According to PBE, Ga2AlAs3 in #44 ((001) in-plane biaxial strain of +1.5%, no out-of-plane cell relaxation) has a strain energy of 4.675 meV atom⁻¹ and a half-trace of the in-plane stress tensor (compression negative) of 2.019 GPa.
At the PET-OMat-S (machine-learned potential) level, LiFeNbO4 in #74 (ε_[100] = +2.4%, uniaxial) shows an average volume per atom of 12.2 Å³ per atom.
According to PBEsol, ordered Cd0.5Zn0.5S in #156 (under biaxial strain of +1% in the (0001) plane) has a calculated energy gap of 1.27 eV.
According to PET-OMat-S (machine-learned potential), VRu5Co4 in #123 has a minimum optical phonon frequency ω_min at the Γ point (imaginary modes negative) of 73.77 1/cm.